First-principles data

Within r²SCAN, monoclinic YScTa2O8 (P2) (-0.75% biaxial strain in the (010) plane) is found to have an E_strain of 1.594 meV/atom and a mean in-plane stress σ∥ (positive = tensile) of -2.552 GPa.
monoclinic ordered GeS0.5Se0.25Te0.25 (Pm) (+2% biaxial strain in the (001) plane, other dimensions held) was studied in rev-vdW-DF2 (remark: doubtful), where its E_strain equals 4.817 meV/atom.
Within PET-MAD-S 1.6 (machine-learned potential), rock-salt TiN (Fm-3m) (-1.5% biaxial strain in the (001) plane) is found to have an E_strain of 8.668 meV/atom and a mean in-plane stress σ∥ (positive = tensile) of -10.04 GPa.
Within PET-OMAD-S (machine-learned potential), trigonal ordered HgSe0.5Te0.5 (P3m1) (-1.2% uniaxial strain along [11-20]) is found to have an E_strain of 0.445 meV/atom and a σ (uniaxial, tension positive) of -0.402 GPa.
Within PET-MAD-S 1.6 (machine-learned potential), rhombohedral BaAg2Ga (R-3m) (+1.5% biaxial strain in the (0001) plane, other dimensions held) is found to have an E_strain of 5.649 meV/atom and a mean in-plane stress σ∥ (positive = tensile) of 2.179 GPa.
orthorhombic MoFe (Cmme) (+2% uniaxial strain along [100]) was studied in EAM (force field), where its E_strain equals 3.867 meV/atom and its σ (uniaxial, tension positive) equals 4.457 GPa.
Within DFT-LDA, tetragonal CdZn2O3 (I-4m2) (+0.75% biaxial strain in the (001) plane) is found to have an E_strain of 0.347 meV/atom and a mean in-plane stress σ∥ (positive = tensile) of 0.593 GPa.
Within GGA-PBEsol, tetragonal ordered Ge0.25Si0.75 (P-4m2) (-4.5% biaxial strain in the (001) plane) is found to have an E_strain of 45.33 meV/atom and a mean in-plane stress σ∥ (positive = tensile) of -7.975 GPa.
Within PBE+D3(BJ), P-gold(I) bromide (-2.25% uniaxial strain along [100], other dimensions held) is found to have an E_strain of 1.515 meV/atom and a σ (uniaxial, tension positive) of -0.762 GPa.
Within MACE-MPA-0 (machine-learned potential), trigonal ordered AlP0.5As0.5 (P3m1) (+3.6% shear strain between [1-100] and [0001]) is found to have an E_strain of 2.700 meV/atom and a σ_shear of 1.083 GPa.
monoclinic Pd7Ga3 (C2/m) (-3% biaxial strain in the (001) plane) was studied in r²SCAN, where its E_strain equals 20.05 meV/atom and its mean in-plane stress σ∥ (positive = tensile) equals -7.261 GPa.
rhombohedral Y2Sc3N5 (R-3m) (-2.25% biaxial strain in the (10-10) plane) was studied in SevenNet-l3i5 (machine-learned potential), where its E_strain equals 15.93 meV/atom and its mean in-plane stress σ∥ (positive = tensile) equals -9.132 GPa.
trigonal Hg3STe2 (P3m1) (+1.5% uniaxial strain along [0001], other dimensions held) was studied in PBE+D3, where its E_strain equals 1.524 meV/atom and its σ (uniaxial, tension positive) equals 1.002 GPa.
monoclinic ordered Hf0.5Ti0.5NbSi2 (Pm) (+1.5% biaxial strain in the (100) plane) was studied in PET-OMAD-S (machine-learned potential), where its E_strain equals 7.235 meV/atom and its mean in-plane stress σ∥ (positive = tensile) equals 4.947 GPa.
orthorhombic W2MoO9 (Cmmm) (+1% biaxial strain in the (001) plane) was studied in GGA-PBE, where its E_strain equals 3.777 meV/atom and its mean in-plane stress σ∥ (positive = tensile) equals 4.220 GPa.
W2MoS3Se3 (Cm) (+1.6% biaxial strain in the (001) plane) was studied in PBE+D3(BJ), where its E_strain equals 3.746 meV/atom and its mean in-plane stress σ∥ (positive = tensile) equals 2.118 GPa.